DFT results

saddle point for N migration into the Al-terminated (110) surface of Al3Ti, 10.0 nitrogen adatoms per square nanometer (7 per cell), all left on the surface but the most weakly bound, which is between its best surface site and its best buried site no deeper than 2.15 Å / rev-vdW-DF2 (remark: the layer reconstructs the surface, and other reconstructions may be lower; the highest saddle may be that of a move along the surface; the saddle leads to a state with a displaced host atom) / height of the nitrogen atom over the uppermost atoms of the pristine surface 0.28 Å / shortest d(N–Al) 1.77 Å / shortest d(N–Ti) 2.05 Å / r(N···N) to the closest other N in the layer 3.01 Å / N Bader charge -2.00 e